## As-site-doped GaAs (F-43m) with 6.9×10²⁰ Ge atoms per cm³ (3.12% of that sublattice), periodic array of neutral dopants, at the undoped r2SCAN lattice, site symmetry -43m
r2SCAN meta-GGA results
remark: not checked against measurements
mean radius R_1 of the first coordination shell of Ge: 2.410 Å
displacement Δr of Ge relative to the host lattice site: 0.00 Å
avg. NN bond length of the replaced host atom (undoped): 2.454 Å

## 4H-SiC (P63mc) at a substitutional Ge doping level of 3.8×10²⁰/cm³ (0.781% of Si lattice sites), periodic array of neutral dopants, site beside 4 C (hexagonal), at the undoped r2SCAN lattice, site symmetry 3m
r2SCAN meta-GGA results
remark: not checked against measurements; another form is close in energy, and other methods may prefer it
mean radius R_1 of the first coordination shell of Ge: 1.959 Å
shortest distance from Ge to an atom in its first coordination shell: 1.957 Å
largest first-shell Ge–neighbor separation: 1.966 Å
displacement Δr of Ge relative to the host lattice site: 0.00 Å
avg. NN bond length of the replaced host atom (undoped): 1.888 Å
mean Δa/a_0 (free cell): 0.038 %